Computed values

Calculations on orthorhombic SrFe$_2$AsN (space group Cmcm, No. 63) with r2SCAN yield an average volume per atom of 15.6 Å³ per atom.
Calculations on orthorhombic HfTa$_2$V$_6$ (space group Imma, No. 74) with PBE yield a calculated density of 10.06 g/cc, a cohesive energy per atom of 6.17 eV atom⁻¹ and an electronic DOS g(E$_F$) of 1.87 per eV per atom.
With r2SCAN, we obtain for cubic UNb$_3$ (space group Fm-3m, No. 225) a calculated density of 11.38 g/cc, a formation energy with respect to competing phases of 114 meV/atom, a cohesive energy per atom of 6.08 eV atom⁻¹ and an electronic DOS g(E$_F$) of 0.85 per eV per atom.
With r2SCAN+rVV10, we obtain for Na2B3O (space group I4/mmm) a net spin moment of 0.00 Bohr magnetons per atom.
With r2SCAN+U, we obtain for monoclinic Cs$_4$Fe$_3$F$_{13}$ (space group P2/m, No. 10) a net spin moment of 0.00 Bohr magnetons per atom.
Calculations on orthorhombic Cs$_2$Mn$_3$Te$_4$ (space group C222, No. 21) with r2SCAN+rVV10 yield a largest site-resolved magnetic moment of 4.32 μ_B, a J$_s$ of 0.19 T and a lowest energy among non-FM spin configurations, referenced to FM of -226 meV per magnetic atom.
Calculations on monoclinic PtBrCl (space group P2$_1$, No. 4) with HSE06+D3 yield a calculated direct band gap of 2.47 eV, a calculated density of 7.36 g/cc and a formation energy with respect to competing phases of 3 meV/atom.
Calculations on hexagonal KZnP (space group P6$_3$/mmc, No. 194) with HSEsol yield a calculated direct band gap of 1.65 eV, a calculated density of 3.15 g/cc and a formation energy with respect to competing phases of -89 meV/atom.
Calculations on ThV2O6 (space group I4/mmm) with r2SCAN+rVV10 yield an enthalpy of formation of -2.99 eV atom⁻¹.
With r2SCAN+U, we obtain for tetragonal calcium ferrite (space group I-4, No. 82) a calculated direct band gap of 3.40 eV. In the lab, CaFe2O4 (orthorhombic, Pnma) shows a band gap of 1.9 eV.
Calculations on orthorhombic HgP$_2$N$_4$ (space group Ama2, No. 40) with r2SCAN+rVV10 yield a calculated band gap E$_g$ of 2.26 eV.
Calculations on tetragonal RbF·2H$_2$O (space group I4/mcm, No. 140) with DD-r2SCANH with spin-orbit coupling yield a calculated band gap E$_g$ of 10.73 eV.